First-principles data

When the aqueous equilibrium [Zr(OH)2(H2O)6]²⁺ + NO3⁻ + H⁺ ⇌ [Zr(NO3)(OH)(H2O)5]²⁺ + 2 H2O (ligand, in any protonation state: nitrate) is calculated with PBE0-D3(BJ)/SMD//B3LYP-D4 with no outer waters and a literature proton hydration energy (remark: not checked against measurements, and ωB97M-V/SMD's mean absolute error on binding constants is 8.1 log units), the log10 of the equilibrium constant at 25 °C is 4.2.
When a substitutional silver impurity in diamond (C) (lowest-energy configuration for each charge state) is calculated with DD-r2SCAN (remark: the spin is unsure), the transition level above valence band (+1/0) is 1.55 eV, the pressure coefficient of the transition level's height above the valence band (+1/0) is 3 meV/GPa and the pressure coefficient of the transition level's depth below the conduction band (+1/0) is 3 meV/GPa.
When a surface Al atom (bonded to 9 Al, and to Mo of the adsorbate; 0.1 Å above the adsorbate-free surface's top heavy atom; one of 3 alike) beside the adsorbed product of the step Mo(CO)6 → Mo(CO)5* + CO* on bare Al(111) (coverage 0.91 per nm²) is calculated with r2SCAN on r2SCAN+rVV10 geometries (remark: the product may have lower forms), the Bader charge of Al (ground state) is 0.16 e, the Bader charge of Al (with the core hole, counting its charge) is -1.19 e and the range of the initial-state Al 2p3/2 shifts over the like atoms (highest less lowest) is 0.05 eV.
When CoAl (Pm3̄m, cubic) is calculated with r2SCAN on rescaled PBEsol geometries, the bulk density of states at the Fermi level is 0.299 states/(eV atom).